Simulation summary

The reaction Ge-H* + PCl3 → Ge-Cl* + PHCl2 on Si0.5Ge0.5(100)-2×1 surface with one hydrogen atom bonded to each end of every dimer (1.22 nm² surface unit cell) was studied in r2SCAN+rVV10 (remark: this method missed its lab check on barriers; a lower path may exist; one random arrangement of the alloy), where its activation barrier from the adsorbed state equals 1.20 eV and its energy of the transition state with respect to the separated reactants equals 0.87 eV. The reaction Ge2H6(g) + H* → GeH3* + GeH4(g) (exchange with a surface group; the molecule's Ge atom gives one of its own H atoms to the leaving group, and takes the surface's) at a surface Ge atom on H-covered Ge(110) (surface cell area 1.36 nm²) was studied in rev-vdW-DF2//r2SCAN+rVV10 (remark: not checked against measurements), where its activation energy from the adsorbed state equals 1.35 eV, its E_TS − E(separated reactants) equals 1.12 eV, its reverse barrier from the adsorbed products equals 1.48 eV and its overall activation energy, largest rise from any state to a later one, with desorption included equals 1.35 eV. Within ωB97M-V//r2SCAN+rVV10, the reaction NH2* + H* → NH3(g) (recombinative desorption) at two neighbouring top atoms (B-NH2 and Ga-H) on H/GaN(0001), with the reaction site excluded from the H coverage (75% H coverage of the top-layer atoms, lateral cell area 1.05 nm²) (remark: r2SCAN+rVV10 missed its lab check on barriers; the reference surface relaxed to a lower form) is found to have an activation energy E_a of 1.69 eV, a reverse barrier from the adsorbed products of 0.70 eV and an overall activation energy, largest rise from any state to a later one, with desorption included of 2.24 eV. Within HSE06-D3(BJ)//r2SCAN+rVV10 with a ωB97M-V cluster correction, the reaction SiH2Cl2(g) + H* → SiH2Cl* + HCl(g) (exchange with a surface group; the two bonds swap partners) at a surface C atom on H-terminated 4H-SiC(000-1) (0.98 nm² surface cell) (remark: not checked against measurements) is found to have an activation energy from the adsorbed state of 2.60 eV, a barrier height measured from the separated reactants of 2.22 eV, a reverse barrier from the adsorbed products of 2.17 eV and an overall activation energy (maximum energy increase from any state to any later state, including desorption) of 2.60 eV. The ligand transfer F* + SiCl4 → Cl* + SiFCl3, which hands Cl to a top Zn atom (originally bonded to 5 F) on (110) ZnF2 surface (surface unit cell of 1.65 nm²) was studied in ωB97M-V//r2SCAN+rVV10 (remark: r2SCAN+rVV10 missed its lab check on barriers), where its activation energy from the adsorbed state equals 0.60 eV, its E_TS − E_separated reactants equals -0.16 eV, its reverse barrier from the adsorbed products equals 0.85 eV and its overall energy barrier, desorption included (largest energy rise from any state to any later state) equals 0.60 eV. Within r2SCAN+rVV10, the reaction [C5H7O2]* + Mo(C6H6)2 → [C5H7O2]Mo(C6H6)* + C6H6 at a full inhibitor layer of acetylacetone (enol) (bound by Hacac + OH* → C5H7O2* + H2O; 3.6 per nm²) on a-Al2O3 with a surface OH coverage of 7.2 per nm² (1.11 nm² surface unit cell) (remark: not checked against measurements; from a constrained structure, not a true saddle; one patch of a glass that a learned potential made; the slab has a lower form; the top may be a constrained point on the way into the layer; the true top may be higher) is found to have an activation barrier from the adsorbed state of 2.00 eV. Within rev-vdW-DF2//r2SCAN+rVV10, the reaction InCp → C5H4In* + H* (by C-H scission; InCp = (cyclopentadienyl)indium) on clean molybdenum (110) surface (1.12 nm² surface unit cell) (remark: r2SCAN+rVV10 missed its lab check on barriers; a higher saddle may lie on the way; the adsorbed molecule has a nearly broken bond) is found to have an activation barrier from the adsorbed state of 0.36 eV. Within optB88-vdW//r2SCAN+rVV10, the reaction HfCp2Cl2 → Hf(C5H5)2Cl* + Cl* (HfCp2Cl2 = dichlorobis(cyclopentadienyl)hafnium) on hydroxylated monoclinic ZrO2 (-111) surface with a bridging OH density of 4.5 nm⁻² (1.33 nm² surface unit cell) (remark: r2SCAN+rVV10 missed its lab check on barriers; includes a rearrangement of the surface) is found to have an activation barrier from the adsorbed state of 0.15 eV. Within HSE06-D3(BJ)//r2SCAN+rVV10, the reaction N-H* + Ti(NMe2)4 → N-Ti(NMe2)3* + HNMe2 (Ti(NMe2)4 = tetrakis(dimethylamido)titanium) on NH2/NH-terminated amorphous Si3N4 (4.3 NH2/nm², 4.3 NH/nm²) (1.16 nm² surface unit cell) (remark: r2SCAN+rVV10 missed its lab check on barriers; its edge-sharing tetrahedra may be unusually reactive; one patch of a glass that a learned potential made; the slab has a lower form) is found to have an activation barrier from the adsorbed state of 0.56 eV and an energy of the transition state with respect to the separated reactants of -0.48 eV. Within optB88-vdW//r2SCAN+rVV10, the reaction MoOF4 → MoF4* + O* on clean (100) surface of TiN (1.16 nm² surface unit cell) (remark: r2SCAN+rVV10 missed its lab check on barriers) is found to have an activation barrier from the adsorbed state of 1.96 eV and an energy of the transition state with respect to the separated reactants of -2.51 eV. Within PBE0-D3(BJ) on r2SCAN+rVV10 geometries, the reaction Si-Si + H2 → Si-H + H-Si of one molecule with one Si-Si bond in H12Si108 model of a-Si:H with 10% H (at one 2.43 Å bond picked for a low product, with the attacked Si bonded to 4 Si, and the leaving Si to 4 Si at angles of 62°, 91° and 119° to the bond) (remark: barely checked against measurements; a learned potential made the glass; probably about 0.2 eV too low, to judge by coupled cluster on molecules; the highest of 2 saddles; a higher saddle may lie on the way) is found to have a transition-state energy above the molecule's lowest state beside the bond of 1.09 eV. The etch step (*O)SiF3 + HF(g) + H2O(g) → *OH + H2O(g) + SiF4(g) (HF breaking the last Si-O back bond, with H2O as the proton's relay; once the site has reacted with 2 HF) on SiO2 (amorphous, free surface OH: 1.4 nm⁻²) (scission of the 1.59 Å bond at the Si with starting bonds Si-F 1.56, 1.57, 1.58 Å and Si-O 1.59 Å, in-plane cell area 1.45 nm²) was studied in HSE06-D3(BJ)//r2SCAN+rVV10 with a ωB97M-V cluster correction (remark: r2SCAN+rVV10 missed its lab check on barriers; a higher saddle may lie on the way; a lower adsorbed state, with the proton already passed, may exist; one patch of a glass that a learned potential made; one site of one small amorphous model; the saddle covers only a later part of the step; the surface is metastable, as it has a lower form), where its activation energy from the adsorbed state equals 1.15 eV and its overall activation energy (maximum energy rise from any state to any later state, desorption included) equals 1.63 eV.